Relaxed structures from a DFT study of one Ta atom on free-standing pristine monolayer 1T-SnS2

They can include metastable forms and reference structures, such as a clean host or a free molecule. Learned potentials proposed many of the starting structures, and made any amorphous part.

A slab (32 S and 16 Sn atoms), relaxed in r2SCAN+rVV10:
48
Lattice="14.6204 0 0 -7.3102 12.6617 0 0 0 17" pbc="T T F"
S 0.912 2.639 7.036
S 4.568 2.64 7.039
S 8.221 2.64 7.039
S 11.876 2.64 7.035
S -0.916 5.804 7.034
S 2.741 5.803 7.037
S 6.395 5.803 7.039
S 10.048 5.803 7.037
S -2.744 8.97 7.034
S 0.912 8.97 7.034
S 4.567 8.969 7.035
S 8.222 8.969 7.036
S -4.57 12.135 7.036
S -0.916 12.137 7.037
S 2.739 12.136 7.035
S 6.394 12.135 7.035
Sn 2.74 1.584 8.5
Sn 6.394 1.584 8.503
Sn 10.049 1.584 8.499
Sn 13.704 1.584 8.498
Sn -2.743 4.749 8.498
Sn 0.912 4.75 8.498
Sn 4.567 4.749 8.503
Sn 8.222 4.749 8.503
Sn -4.571 7.914 8.498
Sn -0.916 7.915 8.495
Sn 2.739 7.915 8.498
Sn 6.394 7.914 8.5
Sn -6.398 11.08 8.498
Sn -2.743 11.08 8.498
Sn 0.912 11.08 8.498
Sn 4.567 11.08 8.497
S 0.911 0.528 9.961
S 4.566 0.528 9.963
S 8.223 0.528 9.963
S 11.877 0.529 9.961
S -0.916 3.695 9.961
S 2.738 3.694 9.963
S 6.394 3.694 9.966
S 10.051 3.694 9.963
S -2.742 6.86 9.96
S 0.911 6.86 9.96
S 4.566 6.861 9.963
S 8.222 6.861 9.963
S -4.57 10.025 9.961
S -0.916 10.024 9.96
S 2.739 10.025 9.96
S 6.394 10.025 9.961
